Within DFT (PBEsol), off-center C on Al's site in Pt2Al3 (space group P-3m1) (the 1a Al site) (remark: not checked against measurements) is found to have a formation energy relative to the most stable C site in the extreme Pt-rich limit, where a native defect has zero formation energy of 0.40 eV, a formation energy relative to the most stable C site in the extreme Al-rich limit, where a native defect has zero formation energy of 3.46 eV and a relative formation energy of C (most stable site = 0) at chemical potentials midway between the two limits of 1.58 eV. The band of the antisymmetric Pt-O stretch of O bonded to three Pt (8 modes per cell) on Pt(111), with a quarter layer of O in fcc hollows (2×2) (computational cell 1.1 nm² in area) was studied in rev-vdW-DF2 (remark: not checked against measurements), where its I$_{IR}$ per cell (E ⊥ surface) equals 0.0 km/mol. vacancy-compensated Mg-doped Pca2₁ HfO$_{2}$, Mg on 3.12% of cation sites and vacancies on 1.56% of O sites (0% biaxial strain relative to the polar phase's (111) plane, lowest-energy orientation for this phase, one Hf$_{31}$MgO$_{63}$ SQS cell) was studied in r2SCAN+rVV10 (remark: not checked against measurements), where its energy referenced to the polar Pca21 film equals 0.0 meV per formula unit. gaseous Nb(O)H⁻ (anion of: hydridooxoniobium) was studied in ωB97M-V//ωB97X-D3(BJ) (remark: a ground state's spin is unsure), where its ground-state spin multiplicity (2S + 1) equals 4. Within r2SCAN with half a core hole, an O atom (neighbours Ga at 1.89 Å (which has 5 O), In at 2.07 Å (6 O), In at 2.28 Å (6 O), In at 2.52 Å (6 O)) in InGaZnO$_{4}$ in the amorphous phase (quenched, defect-free, sample ID 1, 1 eV broadening applied, energy calibrant: measured ZnO peak) (remark: such values missed their lab check; a learned potential made the glass) is found to have a photon energy at which the O K-edge absorption cross section first reaches 0.25 Mb of 531.57 eV, an O K-edge XAS intensity-weighted average energy (IWAE, 528–548 eV) of 538.72 eV, a photon energy of the 1st of 3 absorption maxima at the oxygen K edge of 533.6 eV, an O K-edge XAS peak position (peak 2 of 3) of 537.2 eV and a hν at O K-edge XAS peak 3 of 3 of 541.2 eV. an isolated pair of neutral Al and Tc atoms (lowest electronic state found, spin-unrestricted) was studied in scalar-relativistic r2SCAN, where its ⟨S^2⟩ at 1.8 Å separation equals 6.07, its ⟨S^2⟩ at 2 Å separation equals 6.14 and its ⟨S^2⟩ at 2.2 Å separation equals 6.26. single Sb atom on freestanding 1H-phase MoS$_{2}$ monolayer with both S atoms removed from each of two neighbouring columns was studied in RPBE on r2SCAN+rVV10 geometries (remark: the same calculation in r2SCAN+rVV10 missed its lab check), where its adsorption energy at the most stable site, relative to the isolated atom (positive = bound) equals 2.42 eV, its transition-state energy relative to the isolated atom, for passage through the sheet equals 0.72 eV, its most favourable site energy, adatom on the perfect sheet taken as zero equals -2.62 eV and its relative energy of the pass-through transition state (zero: adatom on pristine sheet) equals 0.52 eV. O_i in a-In-Ga-O (In:Ga = 1:5) (at a site where it relaxes in charge state 0 to a peroxide ion, with O–Ga bonds of 1.91 and 2.04 Å on one O and 2.08 and 2.21 Å on the other) was studied in HSE06 (relaxed in HSE06) (remark: a learned potential made the glass; not checked against measurements, and a related check on crystals missed; one site in one model; includes a lasting rearrangement of the glass), where its (-1/0) CTL below the CBM equals 0.89 eV, its (-2/-1) CTL below the CBM equals 1.59 eV, its (-2/0) CTL above the VBM equals 2.02 eV, its (-1/0) CTL above the VBM equals 2.37 eV and its (-2/-1) CTL above the VBM equals 1.67 eV. The reaction O-HfCl3* + iPrOH → O-HfCl2(OiPr)* + HCl (co-reactant's ligand exchange; following O-H* + HfCl4 → O-HfCl3* + HCl; the grafted Hf is bonded to one O and one OH of the surface) on α-cristobalite SiO2(101) with 4.9 single silanols per nm² (1.63 nm² cell) was studied in transition-state theory on rev-vdW-DF2//r2SCAN+rVV10 (remark: r2SCAN+rVV10 missed its lab check on barriers; the products lie above the transition state), where its lg(k/s⁻¹), adsorbed state → TS, at 400 °C equals 7.2. Within PBE0-D3(BJ)//ωB97X-D3(BJ), the gas-phase dissociative electron attachment e⁻ + Sn(allyl)Cl3 → Sn(allyl)Cl2 + Cl⁻ (remark: not checked against measurements) is found to have a thermochemical onset at 0 K of 0.00 eV. Within ωB97X-D3(BJ), gaseous InCl3(OMe2)⁻ (doublet, anion of: trichloro(dimethyl ether)indium) is found to have a min. In-Cl distance (centre to ligand) of 2.491 angstrom, a largest In–Cl separation between centre and ligand of 2.516 angstrom, a R_In–O of 2.545 angstrom, a smallest ∠(Cl–In–Cl) of 116 degrees, a θ$_{max}$(Cl–In–Cl) of 118 degrees and a smallest angle subtended at indium by its chlorine and oxygen neighbours of 78 degrees. The 10 O atoms (those within 4 Å of the defect) at an O vacancy (charge +2; the missing O was bonded to 4 In; nearest metals In at 2.2 Å, In at 2.4 Å, In at 2.4 Å, In at 2.4 Å and Zn at 3.6 Å) in a-InGaZnO (In:Ga:Zn = 5:1:3) was studied in DFT (r2SCAN) (remark: not checked against measurements; a learned potential made the glass; without the cell's charged background, about 0.2 eV higher per unit of positive charge), where its mean initial-state O 1s core-level shift (CLS) in binding energy vs. the same atoms without the defect equals 0.36 eV. Within r2SCAN+rVV10, Hf$_{0.5}$Zr$_{0.5}$O$_{2}$:(Ga,F) in the polar Pca2₁ phase, 3.12% cation-site Ga and 1.56% anion-site F (unstressed, one Zr$_{16}$Hf$_{15}$GaO$_{63}$F SQS, uniform polarization inversion, polar → tetragonal → reversed polar) is found to have a transition-state cell volume normalised by the number of cation sites of 33.57 Å3 and a calculated band gap E$_{g}$ (at the transition state) of 4.77 eV. Within DFT (r2SCAN), a Zn atom (neighbours O at 1.92, 1.95 and 2.00 Å; nearest metal Zn at 2.93 Å; 1.85 Å from the defect) at an O vacancy (charge +1; the missing O was bonded to 1 Ga and 3 Zn; nearest metals Ga at 1.8 Å, Zn at 1.9 Å, Zn at 2.1 Å, Zn at 2.6 Å and Zn at 3.3 Å) in a-InGaZnO (In:Ga:Zn = 1:3:6) (remark: a learned potential made the glass; this form is never the stable one in HSE06) is found to have an integrated s spin density within the atom's PAW sphere of 0.030 electrons, a p-projected spin density integrated over the atomic PAW sphere of 0.037 electrons and a d-projected spin population within the atomic PAW sphere of 0.010 electrons. The reaction SnCl4 → SnCl3* + Cl* on bare Si(100) slab with buckled Si–Si dimers in p(2×2) periodicity (1.18 nm² of surface per supercell) was studied in HSE06-D3(BJ)//r2SCAN+rVV10 (remark: not checked against measurements), where its ΔE$_{rxn}$ (separated reactants → adsorbed products) equals -3.45 eV. Within r2SCAN+rVV10, the reaction O(surface) + 2 HF(g) → 2 F(surface) + H2O(g) on m-HfO$_{2}$($\bar{1}$11), clean before modification, with 0.8 O nm⁻² converted to 2 F each (periodic surface cell, 1.31 nm² in area) (remark: not checked against measurements) is found to have a mean ΔE$_{rxn}$ from zero up to this coverage of -2.70 eV. Within hybrid DFT (HSE06), substitutional aluminum on the zirconium site (Al$_{\mathrm{Zr}}$) in monoclinic ordered Hf$_{0.5}$Zr$_{0.5}$O$_{2}$ (space group Pc, No. 7) (polar orthorhombic phase, Hf and Zr in alternate (001) planes, charge 0, spin 1/2, about C1 symmetry, nucleus: Zr with 7 O at 2.00 to 2.47 Å, 2.47 Å from the atom with the most spin) (remark: a lower, rearranged state exists; the isotropic part is numerically unsure by about 3 MHz; the isotropic part lacks core polarization) is found to have an isotropic ⁹¹Zr HFCC of 5.53 MHz. gaseous SiH2(tBu)⁻ (singlet, anion of: (tert-butyl)dihydridosilicon) was studied in ωB97X-D3(BJ), where its Si–H distance (center to ligand) equals 1.545 angstrom, its Si–C distance (center to ligand) equals 1.975 angstrom, its C–Si–H valence angle equals 97 degrees and its ∠H–Si–H equals 95 degrees. Within PBE0-D3(BJ)//ωB97X-D3(BJ), gaseous Al(allyl) (name: (allyl)aluminium) (remark: not checked against measurements) is found to have an ionization energy without geometry relaxation of 8.01 eV and an adiabatic ionisation energy to the rearranged cation of 7.52 eV. acetylacetonate release SiHOC(CH$_{3}$)(CHC(CH$_{3}$)(O))* → acac* + SiH* on mixed Ni/Si-terminated NiSi(111) (acac: acetylacetonate) was studied in optB88-vdW//rev-vdW-DF2 (remark: not checked against measurements), where its energy change of the surface reaction, each species adsorbed on its own equals -0.51 eV. the reaction of aqueous OH⁻ with the arsenic-doped oxide model cluster SiF$_{3}$-OAs(OH)$_{2}$ that breaks the Si–O bond (3 additional explicit water molecules, 1 M etchant, associative mechanism) was studied in ωB97M-V/C-PCM//B3LYP-D4 (remark: this method missed its lab check; the change with temperature is unreliable), where its lg(k/s⁻¹) per bond from Eyring theory at 80 °C and c(etchant) = 1 mol/L equals 1.9. the gas-phase dissociative electron attachment e⁻ + Sn(O)H → SnH⁻ + O was studied in B2GP-PLYP-D3(BJ)//ωB97X-D3(BJ) (remark: not checked against measurements), where its thermochemical onset at 0 K equals 2.34 eV. Substitutional chlorine on the carbon site (Cl$_{\mathrm{C}}$) in 4H-silicon carbide (site 2b, first coordination shell 4 × Si, average site–Si distance 1.88 Å) was studied in DFT (r2SCAN), where its unpaired electron number in the q = +3 state equals 0.0 and its unpaired electron number in the q = +2 state equals 1. Within B2GP-PLYP-D3(BJ)//ωB97X-D3(BJ), the gas-phase dissociation ZrMe4 → ZrMe3 + CH3 (remark: not checked against measurements) is found to have a bond dissociation energy at 0 K of 3.19 eV.